Calculations on pyrite-type SiN2 with r²SCAN+rVV10 yield a calculated widest gap near the Fermi level of 5.760 eV and a calculated gap between filled and empty levels of 5.760 eV.
Calculations on AlCuPt(110) surface (F-43m) (film 4.1 angstroms in thickness) with r²SCAN yield a surface energy of 1.32 J/m².
With PBEsol, we obtain for the (10-10) surface of Sc4Pd2CuIn (R-3m) (4.1 Å film) a density of states within about 0.2 eV of the Fermi level of 1.117 states/eV per atom.
Calculations on the point defect Ga_Ge (site 2 of 9) in Sn2Ge9Si5 (Cm) (1 of 27 replaced) with PBEsol yield a density of states within about 0.4 eV of the Fermi level of 0.093 states/eV per atom.
Calculations on a (001)-cut slab of NiIr2 (film thickness ~12 Å, {110}-oriented with respect to the parent cubic axes, Rh in place of the outermost Ir) with LDA yield a density of states within about 0.2 eV of the Fermi level of 1.512 states/eV per atom.
With PBEsol, we obtain for Al3Ru4Mo (I4/mmm) a calculated band gap of 0.00 eV.
Calculations on NbW6 (C2/m) with PBEsol yield a density of states within about 0.4 eV of the Fermi level of 0.414 states/eV per atom.
Calculations on the (001) surface of K2Pd3Te4 (Fmmm) (13.5 Å film) with PBEsol yield a surface energy of 0.09 J/m².
With r²SCAN, we obtain for the point defect Cd_Ir in IrCa4O6 (R-3c) (1 of 4 replaced) a lattice constant a of 9.482 Å, a lattice constant c of 11.12 Å, a mean distance from the doped site to its 6 nearest neighbours of 2.281 Å and a change in volume per atom of 3.323 %.
With PBEsol, we obtain for the point defect Sc_Hf in cubic V2HfO7 (Pa-3) (1 of 4 replaced) a substitution energy of 2.83 eV.
With MACE-MPA-0 (machine-learned potential), we obtain for Zn3Pt(100) surface (I4/mmm) (film 9.3 angstroms in thickness) a surface energy of 1.19 J/m².
With r²SCAN+SOC, we obtain for a neutral Pd-on-Ga antisite in ScPd2AgGa2 (P-3m1) (36-atom cell) a density of states within about 0.4 eV of the Fermi level of 0.411 states/eV per atom.
With PBEsol, we obtain for the point defect H_i^{×} in Sc8As3Te3Se (R-3m) (30-atom cell, μ_i = μ_i(pure element)) a defect formation energy of -0.65 eV.
Calculations on the point defect Mn_V (14-fold site) in WV8 (I4/mmm) (1 of 24 replaced) with HSE06 yield a substitution energy of 1.00 eV.
With optB88-vdW, we obtain for the (11-20) surface of ZrTa2WC4 (R3m) (7.9 Å film) a work function of 4.18 eV.
With HSE06, we obtain for a neutral Ti vacancy (site 1 of 3) in SrTi2O5 (C2) (48-atom cell, from the pure elements) a defect formation energy of 12.45 eV.